reaction Ru(CH2CHCHCH2)(PhEt)* → Ru(PhEt)* + CH2CHCHCH2* on Ru(0001) precovered with 5.0 O per nm², 1.59 nm² cell, PhEt: ethylbenzene by RPBE//rev-vdW-DF2 (remark: the barrier may be far too high, as the path may not begin at the reactant's lowest pose; DFT didn't follow the whole path) -> E_a,app (from the gas-phase reactant) 1.48 eV, ΔΔE_TS (covered − clean, each vs. gas phase) 1.02 eV